{"compound": "TaCo8", "space_group": "I4/mmm", "method": "PBEsol+DMFT", "max. long-lived d moment (PM state) [μB]": 0.589, "highest instantaneous on-site magnetic moment of the d electrons [μB]": 1.558}
{"compound": "cubic perovskite BaZrO3", "system": "palladium-for-zirconium substitution (Pd_Zr), 1 of 8 replaced", "method": "PBEsol+DMFT", "max. long-lived d moment (PM state) [μB]": 0.000, "highest instantaneous on-site magnetic moment of the d electrons [μB]": 1.107}
{"compound": "elpasolite Rb2NaCrF6", "system": "cesium-for-rubidium substitution (Cs_Rb), 1 of 6 replaced", "method": "PBEsol+DMFT", "max. long-lived d moment (PM state) [μB]": 2.931, "highest instantaneous on-site magnetic moment of the d electrons [μB]": 3.013}
{"compound": "Cu", "system": "substitutional vanadium impurity, 6.25% V substitution", "method": "PBEsol+DMFT", "max. long-lived d moment (PM state) [μB]": 2.746, "highest instantaneous on-site magnetic moment of the d electrons [μB]": 3.098}
{"compound": "Fe8Co2Si", "space_group": "C2/m", "system": "(100) surface, 13.7 Å film", "method": "PBEsol+DMFT", "max. long-lived d moment (PM state) [μB]": 2.608, "highest instantaneous on-site magnetic moment of the d electrons [μB]": 2.803}
{"compound": "VNiGe", "space_group": "Pnma", "system": "(010) surface, 3.6 Å thin film", "method": "PBEsol+DMFT", "max. long-lived d moment (PM state) [μB]": 0.516, "highest instantaneous on-site magnetic moment of the d electrons [μB]": 1.975, "mass enhancement factor": 1.431}
{"compound": "FeCo2Al8", "space_group": "Immm", "system": "(001) surface, 5.3 Å thin film", "method": "PBEsol+DMFT", "remark": "not the ground state", "max. long-lived d moment (PM state) [μB]": 0.440, "highest instantaneous on-site magnetic moment of the d electrons [μB]": 1.782, "mass enhancement factor": 1.281}
{"compound": "CoNi2Al2", "space_group": "R-3m", "system": "(0001) surface, 9.7 Å thin film", "method": "PBEsol+DMFT", "max. long-lived d moment (PM state) [μB]": 0.291, "highest instantaneous on-site magnetic moment of the d electrons [μB]": 1.397, "mass enhancement factor": 1.585}
{"compound": "Pd3NiCu2", "space_group": "P4/mmm", "method": "PBEsol+DMFT", "max. long-lived d moment (PM state) [μB]": 0.893, "highest instantaneous on-site magnetic moment of the d electrons [μB]": 1.060}
{"compound": "Zr5TiN6", "space_group": "P-3m1", "method": "PBEsol+DMFT", "max. long-lived d moment (PM state) [μB]": 0.090, "highest instantaneous on-site magnetic moment of the d electrons [μB]": 1.402}
{"compound": "NiSnSb", "space_group": "R-3m", "system": "(0001) surface, 7.0 Å film", "method": "PBEsol+DMFT", "max. long-lived d moment (PM state) [μB]": 0.077, "highest instantaneous on-site magnetic moment of the d electrons [μB]": 0.967, "mass enhancement factor": 1.182}
{"compound": "CoPtPdCu", "space_group": "P4mm", "method": "PBEsol+DMFT", "max. long-lived d moment (PM state) [μB]": 1.762, "highest instantaneous on-site magnetic moment of the d electrons [μB]": 1.953}
{"compound": "MgNi5", "space_group": "Cmmm", "system": "(010) surface, 10.7 Å thin film", "method": "PBEsol+DMFT", "max. long-lived d moment (PM state) [μB]": 0.601, "highest instantaneous on-site magnetic moment of the d electrons [μB]": 1.013, "mass enhancement factor": 2.878}
{"compound": "V4In2CN", "space_group": "P-3m1", "system": "O substituting for N, 1 in 4", "method": "PBEsol+DMFT", "max. long-lived d moment (PM state) [μB]": 0.417, "highest instantaneous on-site magnetic moment of the d electrons [μB]": 1.916}
{"compound": "ZrTaS2Te2", "space_group": "P3m1", "system": "vanadium-for-tantalum substitution, 1 of 4 replaced", "method": "PBEsol+DMFT", "max. long-lived d moment (PM state) [μB]": 2.734, "highest instantaneous on-site magnetic moment of the d electrons [μB]": 2.988}
{"compound": "Fe2BiSb3F16", "space_group": "Cm", "method": "PBEsol+DMFT", "max. long-lived d moment (PM state) [μB]": 3.924, "highest instantaneous on-site magnetic moment of the d electrons [μB]": 3.934}
{"compound": "FeCoAl2", "space_group": "P4/mmm", "system": "neutral iron vacancy (V_Fe), (001)-oriented, in-plane biaxial strain of +2.25%, supercell size 32 atoms", "method": "PBEsol+DMFT", "max. long-lived d moment (PM state) [μB]": 1.343, "highest instantaneous on-site magnetic moment of the d electrons [μB]": 1.972}
{"compound": "LaNiSb", "space_group": "P63/mmc", "system": "silicon-for-antimony substitution (Si_Sb), 1 of 8 replaced", "method": "PBEsol+DMFT", "max. long-lived d moment (PM state) [μB]": 0.073, "highest instantaneous on-site magnetic moment of the d electrons [μB]": 0.985}
{"compound": "ZrW2MoN2", "space_group": "P4mm", "method": "PBEsol+DMFT", "max. long-lived d moment (PM state) [μB]": 0.087, "highest instantaneous on-site magnetic moment of the d electrons [μB]": 1.743, "mass enhancement factor": 1.027}
{"compound": "Fe3Pt2Ni", "space_group": "P4/mmm", "system": "(101) surface, 10.3 Å thin film", "method": "PBEsol+DMFT", "max. long-lived d moment (PM state) [μB]": 2.836, "highest instantaneous on-site magnetic moment of the d electrons [μB]": 2.988}
{"compound": "2H beta-GaSe", "system": "ruthenium-for-gallium substitution (Ru_Ga), 1 of 16 replaced", "method": "PBEsol+DMFT", "max. long-lived d moment (PM state) [μB]": 0.383, "highest instantaneous on-site magnetic moment of the d electrons [μB]": 1.512}
{"compound": "FeCo2Ga", "space_group": "Fm-3m", "system": "(110) surface, 8.0 Å film", "method": "PBEsol+DMFT", "max. long-lived d moment (PM state) [μB]": 2.595, "highest instantaneous on-site magnetic moment of the d electrons [μB]": 2.793}
{"compound": "Y4PdGa12", "space_group": "Im-3m", "method": "PBEsol+DMFT", "max. long-lived d moment (PM state) [μB]": 0.000, "highest instantaneous on-site magnetic moment of the d electrons [μB]": 0.778}
{"compound": "MnFeCo2Ni4", "space_group": "P4/mmm", "method": "PBEsol+DMFT", "max. long-lived d moment (PM state) [μB]": 3.095, "highest instantaneous on-site magnetic moment of the d electrons [μB]": 3.376}
{"compound": "LiSrHTa2O7", "space_group": "Ama2", "system": "ruthenium-for-tantalum substitution (Ru_Ta) (6-fold site), 25% Ru substitution", "method": "PBEsol+DMFT", "max. long-lived d moment (PM state) [μB]": 2.314, "highest instantaneous on-site magnetic moment of the d electrons [μB]": 2.637}
{"compound": "ScCu2O4", "space_group": "I41/a", "system": "neutral hydrogen in an interstitial position (H_i), simulation box of 28 atoms", "method": "PBEsol+DMFT", "max. long-lived d moment (PM state) [μB]": 0.719, "highest instantaneous on-site magnetic moment of the d electrons [μB]": 0.920}
{"compound": "Zr3Nb3Au2", "space_group": "R32", "method": "PBEsol+DMFT", "max. long-lived d moment (PM state) [μB]": 0.121, "highest instantaneous on-site magnetic moment of the d electrons [μB]": 1.776, "mass enhancement factor": 1.094}
{"compound": "Cr2GaC MAX phase", "system": "copper-for-chromium substitution (Cu_Cr), 1 of 16 replaced", "method": "PBEsol+DMFT", "max. long-lived d moment (PM state) [μB]": 0.471, "highest instantaneous on-site magnetic moment of the d electrons [μB]": 1.964}
{"compound": "MoB", "space_group": "P21/m", "method": "PBEsol+DMFT", "max. long-lived d moment (PM state) [μB]": 0.071, "highest instantaneous on-site magnetic moment of the d electrons [μB]": 1.718, "mass enhancement factor": 1.088}
{"compound": "Ti3NbRu3Co", "space_group": "Amm2", "method": "PBEsol+DMFT", "max. long-lived d moment (PM state) [μB]": 0.798, "highest instantaneous on-site magnetic moment of the d electrons [μB]": 1.728}
{"compound": "MgAg2MnO4", "space_group": "P2/m", "system": "neutral silver vacancy (V_Ag) (site 1 of 2), simulation box of 32 atoms", "method": "PBEsol+DMFT", "max. long-lived d moment (PM state) [μB]": 2.990, "highest instantaneous on-site magnetic moment of the d electrons [μB]": 3.187}
{"compound": "Ti3AuN2", "space_group": "P63/mmc", "system": "neutral gold vacancy (V_Au), simulation box of 48 atoms", "method": "PBEsol+DMFT", "max. long-lived d moment (PM state) [μB]": 0.146, "highest instantaneous on-site magnetic moment of the d electrons [μB]": 1.517}